Within the study of adsorption in HSE06 (starting from r²SCAN+rVV10's structures), cubic K4GeSe4(100) surface (P-43n) is found to have a ΔE_ads(CO) at the HSE06 level of -0.69 eV.
orthorhombic SbAsSe3(001) surface (Pnma) was studied in the study of adsorption in HSE06 (starting from r²SCAN+rVV10's structures), where its ΔE_ads(CO) at the HSE06 level equals -0.02 eV.
monoclinic Fe2Ge3O8(100) surface (C2/m) was studied in the study of adsorption in HSE06 (starting from r²SCAN's structures), where its ΔE_ads(CO) at the HSE06 level equals -0.64 eV, its ΔE_ads(H2O) at the HSE06 level equals -0.68 eV and its adsorption energy of CO relative to that of H2O at the HSE06 level equals 0.04 eV.
Within the study of adsorption in HSE06 (starting from r²SCAN's structures), tetragonal cesium silver oxide CsAgO(110) surface (I4/mmm) is found to have a ΔE_ads(CO) at the HSE06 level of -1.69 eV.